DFT results

HSE12s+SOC gives LaNiRhSbSn(100) in P4/nmm, No. 129 (4.4 Å film) a DOS within ~0.2 eV of E$_F$ of 0.499 states/eV per atom.
PET-OMat-S (machine-learned potential) predicts that Al$_8$Co$_3$Cu$_4$Rh in Imm2, No. 44 has a cell volume per atom of 13 Å³ per atom.
EV93 gives Sn substituting for Sc (site 2 of 4) in Sr3Sc4O9 in R3 (1 in 8) (remark: doubtful: the moment doesn't fit the electron count, so bands are partly filled on this k-mesh) a cell spin magnetic moment of 0.875 μB and a maximum site-projected spin moment of 0.321 μB.
GGA-PBEsol gives HfNiSi$_3$ in Cmmm, No. 65 a DOS within ~0.2 eV of E$_F$ of 0.203 states/eV per atom, a Voigt–Reuss–Hill shear modulus of 95.54 GPa, a Young's modulus E in the Hill approximation of 239.5 GPa, a polycrystalline Poisson's ratio ν (Hill average) of 0.254, an aggregate compressional wave velocity V$_P$ of 6.282 km s⁻¹ and a speed of sound (shear waves, polycrystal) of 3.610 km s⁻¹.
r2SCAN+rVV10 predicts that a nanosheet of F$_6$FeY in C2/m, No. 12 (1 layer) has a net magnetic moment μ of 0.6 Bohr magnetons per atom.
r²SCAN predicts that a neutral Hf vacancy in Hf4Zr2CN5 in C2/m (36-atom cell) has a mean outward relaxation of the nearest neighbours around the defect of 0.111 angstrom and a max. displacement of host atoms of 0.135 angstrom.
r²SCAN gives Pd$_8$Ti(001) in I4/mmm, No. 139 (7.7 Å film) a surface energy of 1.8 J m⁻².
Hartree-Fock predicts that neutral Se on the Ag site (site 1 of 2) in Ag$_3$Se$_2$TaTe$_2$ in Cmm2, No. 35 (32-atom cell) has a cell spin magnetic moment of 1 μB and a maximum site-projected spin moment of 0.352 μB.
HISS predicts that BiCu$_3$Sn$_2$(10$\bar{1}$0) in P6$_3$/mmc, No. 194 (7.3 Å film) (remark: doubtful) has a WF of 4.5 eV.
HSE06 predicts that neutral H in an interstitial position in CuFe$_2$S$_3$ in Pnma, No. 62 (24-atom cell) (remark: doubtful: the cells may be in different spin or electronic states, so their differences needn't come from the stated change) has a DOS within ~0.4 eV of E$_F$ of 0.128 states/eV per atom.
r²SCAN gives FrTe$_2$V in C2/c, No. 15 a maximum site-projected spin moment of 2.097 μB.
vdW-DF-cx predicts that O-site N in AlO$_6$Sr$_2$Zr in I4/mmm, No. 139 (1 in 18) (remark: doubtful: it includes the strain energy of another functional's geometry) has a substitution energy of 4.7 eV.
GGA-PBEsol gives a neutral O interstitial in TiMo2SiC4 in P3m1 (32-atom cell, from the pure elements) a ΔE$_f$ of -1.5 eV.
vdW-DF3-opt2 predicts that a sheet of TlOCl in Pmmn (1 layer) has an ionization potential (IP) of 7.6 eV.
r2SCAN+D3(BJ)-ATM predicts that Bi substituting for Te (next to 3 Hf) in a sheet of Hf2TiSe2Te4 (1 in 12) has a substitution energy of 1.9 eV.
MACE-MPA-0 (machine-learned potential) gives O-site C in alpha-OSn in P4/nmm, No. 129 (1 in 16) (remark: doubtful: it includes the strain energy of another functional's geometry) a substitution energy of 6.4 eV.
optB86b-vdW predicts that neutral Nb on the Hf site (site 3 of 3) in C$_7$Hf$_3$Nb$_3$Ti in Cm, No. 8 (42-atom cell) has a DOS within ~0.4 eV of E$_F$ of 0.278 states/eV per atom.
GGA-PBEsol predicts that F$_6$PdRu(10$\bar{1}$0) in R$\bar{3}$, No. 148 (5.8 Å film) has a surface energy of 0.3 J m⁻².
HSE06 gives a neutral vacancy on the Ni sublattice (site 3 of 4) in Ni$_9$SbSn$_2$ in I4/mmm, No. 139 (48-atom cell) a DOS within ~0.4 eV of E$_F$ of 0.430 states/eV per atom.
HSE03 gives Ir2Ni5Pt7Ag2 in I-42m (remark: doubtful: it includes the strain energy of another functional's geometry) a formation energy referenced to the P4/mmm phases of IrNi$_6$Ag and IrPt$_6$Ag of -105.4 meV atom⁻¹.
PET-MAD-S 1.6 (machine-learned potential) gives Al$_3$Ca$_2$Ir$_2$ in C2/m, No. 12 a bulk modulus B of 81 GPa.
r²SCAN gives a neutral vacancy on the Pt sublattice (9-fold site) in GePt$_2$Si$_2$ in P$\bar{1}$, No. 2 (30-atom cell) a mean outward relaxation of the nearest neighbours around the defect of -0.115 angstrom and a max. displacement of host atoms of 0.955 angstrom.
HSE06 predicts that the (10-10) surface of Zr3Co2Cu3 in P-62m (11.3 Å film) has a WF of 3.6 eV.
MS-B86bl predicts that N-site F in NbO-type MoN (1 in 12) (remark: doubtful: it includes the strain energy of another functional's geometry) has a substitution energy of -2.1 eV.